Calculated properties

At the DFT-PBEsol level, InNaO in P4/mmm, no. 123 (+1% biaxial strain in the (001) plane) shows a lattice constant a of 3.380 Å, a lattice constant c of 4.437 Å, a density of 5.037 g/cm³, a mean distance to the nearest neighbour of 2.276 Å, a shortest distance from In to its first shell of neighbours of 2.219 Å and a longest distance from In to its first shell of neighbours of 2.219 Å.
At the DFT-PBEsol level, In2Ga2AlP5 in R3m (-1.2% biaxial strain in the (0001) plane) shows a calculated band gap of 0.81 eV.
According to PBEsol+D3, rubidium hexafluorosilicate in Fm-3m, no. 225 has an energy of formation of -3.38 eV/atom. Measurements on it find a formation enthalpy of -2838 kJ/mol (single crystal, 298 K).
According to PET-OMat-S (machine-learned potential), LiRu3Si2 in P6/mmm, no. 191 has a shear modulus (Hill average) of 39.36 GPa, a Young's modulus (Hill average) of 108.8 GPa, an elastic constant C11 of 164.2 GPa, an elastic constant C12 of 138.7 GPa, an elastic constant C13 of 135.6 GPa and an elastic constant C33 of 285.0 GPa.
According to DFT-PBEsol, AlYO3 in P3m1 has a lattice constant a of 3.316 Å, a lattice constant c of 6.204 Å, a density of 4.606 g/cm³, a mean distance to the nearest neighbour of 1.964 Å, a shortest distance from Al to its first shell of neighbours of 1.779 Å and a longest distance from Al to its first shell of neighbours of 1.925 Å. In experiments on AlYO3 (Pnma), the density is 5.37 g/cm³ (298 K, Ce-activated).
According to PET-OMat-S (machine-learned potential), Fe2CoPtNi8 in Amm2, no. 38 has a volume of 11.4 Å³/atom.
According to PET-OMat-S (machine-learned potential), Ta3Co8Al in R3m, no. 160 (at 10 GPa) has a volume of 11.9 Å³/atom.
According to DFT-PBEsol, Cs2TeI6 in Fm-3m (+2% uniaxial strain along [111]) has a mean electronic relative permittivity of 5.809 and a long-wavelength refractive index (mean over directions) of 2.410.
According to DFT-r2SCAN, β′-AgZn in Pm-3m has a density of states within about 0.2 eV of the Fermi level of 0.235 states/eV per atom and a mean Fermi velocity of 15.22 10⁵ m/s.
According to GFN1-xTB (tight binding), BN in Fmm2 (+2.4% uniaxial strain along [100], other dimensions held) (remark: doubtful) has a hole mass (harmonic mean over directions) of 1.405 m_e.
At the DFT (LDA) level, cubic CsPbCl3 in Pm-3m shows a bulk modulus of 30 GPa. In the lab, CsPbCl3 (Pm-3m) shows a bulk modulus of 20.5 GPa (cubic perovskite, single crystal, 323 K, adiabatic, Hill average from single-crystal elastic constants, ultrasonic pulse).
At the DFT-PBE level, LiFe6SnGe3 in R3m, no. 160 shows a net moment of 1.07 μB/atom.